{"formula": "NiCoAl", "sg": "Cmcm", "xc": "PET-OMat-S (machine-learned potential)", "remark": "without LO-TO splitting", "highest zone-center phonon [cm⁻¹]": 351}
{"formula": "InAl₂P₂As", "sg": "Imm2, no. 44", "xc": "PET-OMAD-S (machine-learned potential)", "remark": "without LO-TO splitting", "highest zone-center phonon [cm⁻¹]": 426}
{"formula": "HfMo₃CN₃", "sg": "Amm2, no. 38", "xc": "PBEsol", "remark": "without LO-TO splitting", "highest zone-center phonon [cm⁻¹]": 656}
{"formula": "MgTe", "sg": "F-43m", "case": "+1.6% biaxial strain in the (001) plane", "xc": "PBEsol", "remark": "without LO-TO splitting", "highest zone-center phonon [cm⁻¹]": 238, "measured": "unstrained MgTe (phase not stated): zone-centre TO phonon 235 cm⁻¹ (300 K, Raman spectroscopy)"}
{"formula": "RbK2LaBr6", "sg": "R3", "case": "+0.5% biaxial strain in the (0001) plane", "xc": "PBEsol", "remark": "without LO-TO splitting", "highest zone-center phonon [cm⁻¹]": 160}
{"formula": "Cs₄InF₅", "sg": "I4, no. 79", "xc": "r²SCAN", "remark": "without LO-TO splitting", "highest zone-center phonon [cm⁻¹]": 333}
{"formula": "HfTiSe4", "sg": "P2/m", "case": "+1% biaxial strain in the (100) plane", "xc": "r2SCAN+D3(BJ)", "remark": "without LO-TO splitting", "highest zone-center phonon [cm⁻¹]": 269}
{"formula": "Tl₃In₂Cl₂Br₃", "sg": "Cm, no. 8", "case": "+2.4% biaxial strain parallel to (001), zero out-of-plane strain", "xc": "HSE06", "remark": "without LO-TO splitting", "highest zone-center phonon [cm⁻¹]": 105}
{"formula": "TlCdFI₂", "sg": "P2₁/m, no. 11", "xc": "r2SCAN+rVV10", "remark": "doubtful: it relaxed to a cell whose proportions differ from the given one's by over 8%; without LO-TO splitting", "highest zone-center phonon [cm⁻¹]": 309}
{"formula": "WTi₂Si₆", "sg": "C222, no. 21", "xc": "PBEsol", "remark": "without LO-TO splitting", "highest zone-center phonon [cm⁻¹]": 420}
{"formula": "SrBiBS₄", "sg": "C2/m, no. 12", "xc": "r²SCAN", "remark": "without LO-TO splitting", "highest zone-center phonon [cm⁻¹]": 903}
{"formula": "ScTaO4", "sg": "C2/c", "case": "on the lattice of YTaO4", "xc": "r²SCAN", "remark": "without LO-TO splitting", "highest zone-center phonon [cm⁻¹]": 755}